First-principles data

When a Ru_Hf center in monoclinic HfO2 (space group P2_1/c, No. 14) (charge +2, spin 1, about C1 symmetry, nucleus: O with 1 Ru at 1.98 Å and 2 Hf at 2.11 Å, 1.98 Å from the atom with the most spin) is calculated with r2SCAN on HSE06 geometries (remark: in a test radical the isotropic part was over 25% off the all-electron value), the ¹⁷O isotropic hyperfine coupling constant is -6.14 MHz and the ¹⁷O dipolar hyperfine coupling T (A∥ = a_iso + 2T) is -4.34 MHz.
When Mg on Si's site in alpha-quartz SiO2 (space group P3221) (charge -1, spin 1/2, about C1 symmetry, nucleus: O with 2 Si at 1.61 to 1.62 Å, 2.58 Å from the atom with the most spin) is calculated with PBEsol on HSE06 geometries (remark: HSE06, which gave the structure, may spread the hole too far), the ¹⁷O isotropic hyperfine coupling constant is -0.42 MHz, the ¹⁷O dipolar hyperfine coupling T (A∥ = a_iso + 2T) is -9.44 MHz, the quadrupolar coupling constant χ of oxygen-17 is -4.99 MHz and the local spin population from Voronoi analysis is 0.055 electrons.